Computed values

- hP12-tungsten diboride (P63/mmc, No. 194): DFT-PBEsol electronic DOS in a window of about ±0.4 eV centered on the Fermi energy 0.269 states/eV per atom
- HfTi5C3N3 (Pm, No. 6): DFT-r2SCAN electronic DOS in a window of about ±0.4 eV centered on the Fermi energy 0.307 states/eV per atom
- AlPN2 (P3m1, No. 156): r2SCAN+rVV10 electronic DOS in a window of about ±0.4 eV centered on the Fermi energy 0.232 states/eV per atom
- WTiMo2Te8 (Pmm2, No. 25): vdW-DF-cx electronic DOS in a window of about ±0.4 eV centered on the Fermi energy 0.453 states/eV per atom
- NbSiC2 (Pm, No. 6): DFT-r2SCAN electronic DOS in a window of about ±0.4 eV centered on the Fermi energy 0.290 states/eV per atom
- Ti3Ta3Al2C4 (P-3m1, No. 164), strained +3% in shear between [1-100] and [0001]: DFT-PBEsol electronic DOS in a window of about ±0.4 eV centered on the Fermi energy 0.312 states/eV per atom, strain energy E_s 5.671 meV atom⁻¹, shear stress τ 4.738 GPa
- Ti3W3C5 (Cm, No. 8), (001) in-plane biaxial strain of +2.4%: DFT-PBEsol electronic DOS in a window of about ±0.4 eV centered on the Fermi energy 0.374 states/eV per atom, strain energy E_s 19.31 meV atom⁻¹, average in-plane normal stress (+ tensile, − compressive) 11.45 GPa
- TaHfW2N4 (Cm, No. 8): DFT (LDA) electronic DOS in a window of about ±0.4 eV centered on the Fermi energy 0.255 states/eV per atom, configurational energy relative to the ordered Pmm2 structure containing 44% unlike pairs -3.495 meV atom⁻¹
- Fe (I4/mmm): DFT-PBE electronic DOS in a window of about ±0.4 eV centered on the Fermi energy 1.284 states/eV per atom, largest atomic spin magnetic moment 1.586 Bohr magnetons; vs experiment: Fe (γ (fcc), Fm-3m): ordered moment = 0.7 μB (for Fe, approximate, metastable γ-Fe at low temperature)
- bct tin (I4/mmm, No. 139): DFT-PBEsol electronic DOS in a window of about ±0.4 eV centered on the Fermi energy 0.545 states/eV per atom
- La5Sb3 (P63/mcm), on the lattice of La5Pb3: DFT-r2SCAN electronic DOS in a window of about ±0.4 eV centered on the Fermi energy 1.015 states/eV per atom
- W3ReS5Se3 (P3m1, No. 156): DFT-r2SCAN electronic DOS in a window of about ±0.4 eV centered on the Fermi energy 0.240 states/eV per atom
- Ti5Nb2C3N4 (R3m, No. 160), under 4 GPa: vdW-DF-cx electronic DOS in a window of about ±0.4 eV centered on the Fermi energy 0.338 states/eV per atom
- WZr3Te8 (Imm2): optB88-vdW electronic DOS in a window of about ±0.4 eV centered on the Fermi energy 0.583 states/eV per atom
- delta-dinickel silicide, (001) in-plane biaxial strain of +3%: DFT-PBEsol electronic DOS in a window of about ±0.4 eV centered on the Fermi energy 0.425 states/eV per atom, strain energy E_s 18.16 meV atom⁻¹, average in-plane normal stress (+ tensile, − compressive) 8.819 GPa
- Ga4B2N3As3 (Cm): PBEsol+D3 electronic DOS in a window of about ±0.4 eV centered on the Fermi energy 0.210 states/eV per atom
- Nb2W2Se5Te3 (P3m1): DFT-PBEsol electronic DOS in a window of about ±0.4 eV centered on the Fermi energy 0.420 states/eV per atom
- CrMoN2 (P3m1, No. 156), under uniaxial strain of -2% in the [1-100] direction: DFT (LDA) electronic DOS in a window of about ±0.4 eV centered on the Fermi energy 0.543 states/eV per atom
- TaNbWC3 (P-62c, No. 190): DFT-PBE electronic DOS in a window of about ±0.4 eV centered on the Fermi energy 0.451 states/eV per atom, energy difference ΔE with respect to the P-6 ordered configuration 5.899 meV atom⁻¹
- Ta2Al3C4 (P63/mmc, No. 194), (11-20) in-plane biaxial strain of +1%: DFT-r2SCAN electronic DOS in a window of about ±0.4 eV centered on the Fermi energy 0.133 states/eV per atom, strain energy E_s 3.010 meV atom⁻¹, average in-plane normal stress (+ tensile, − compressive) 4.292 GPa
- MoReS3Se (Pm), +1% biaxial strain in the (001) plane: DFT-PBE electronic DOS in a window of about ±0.4 eV centered on the Fermi energy 0.429 states/eV per atom
- Fe8Co7Ni (P4/mmm, No. 123), (001) in-plane biaxial strain of +0.5%: DFT-PBE electronic DOS in a window of about ±0.4 eV centered on the Fermi energy 0.803 states/eV per atom, spin polarization ratio near the Fermi energy -60.46 %, largest atomic spin magnetic moment 2.826 Bohr magnetons, strain energy E_s 0.349 meV atom⁻¹, average in-plane normal stress (+ tensile, − compressive) 1.089 GPa
- Ni2AuSn (P4/mmm): DFT-r2SCAN electronic DOS in a window of about ±0.4 eV centered on the Fermi energy 0.562 states/eV per atom
- AuNiS2 (R-3m, No. 166), with the lattice vectors of AuCrS2: DFT (LDA) electronic DOS in a window of about ±0.4 eV centered on the Fermi energy 0.581 states/eV per atom
- Sn4Ta4C5Ge3 (P3m1, No. 156): optB88-vdW electronic DOS in a window of about ±0.4 eV centered on the Fermi energy 0.553 states/eV per atom
- TiCrAlC (P3m1), P3m1 order with 33% unlike pairs: DFT-r2SCAN electronic DOS in a window of about ±0.4 eV centered on the Fermi energy 0.593 states/eV per atom
- MoFe2Al (I4/mmm, No. 139): optB86b-vdW electronic DOS in a window of about ±0.4 eV centered on the Fermi energy 0.691 states/eV per atom, largest atomic spin magnetic moment 1.006 Bohr magnetons
- Sn4SSe7 (P3m1): DFT-r2SCAN (remark: doubtful) electronic DOS in a window of about ±0.4 eV centered on the Fermi energy 0.346 states/eV per atom
- Ga7NSb6 (R3m, No. 160): PW91 electronic DOS in a window of about ±0.4 eV centered on the Fermi energy 0.128 states/eV per atom
- Sn3C2Ge (P63mc), -2.25% biaxial strain in the (0001) plane, other dimensions held: optB88-vdW electronic DOS in a window of about ±0.4 eV centered on the Fermi energy 0.226 states/eV per atom
- AlBAs2 (Amm2, No. 38): PBE+D4 electronic DOS in a window of about ±0.4 eV centered on the Fermi energy 0.116 states/eV per atom
- AgSe (Cccm, No. 66): SCAN electronic DOS in a window of about ±0.4 eV centered on the Fermi energy 0.359 states/eV per atom